PtCuAl3 (P3m1), neutral Al-on-Cu antisite, 30-atom cell, from the pure elements | MACE-MPA-0 (machine-learned potential) | defect formation enthalpy ΔHf: 1.07 eV
Mo3SnS8 (P-6m2), neutral missing Mo atom (VMo) (site 2 of 2), 36-site supercell, all Δμ = 0 relative to the elemental phases | rev-vdW-DF2 | defect formation enthalpy ΔHf: 5.83 eV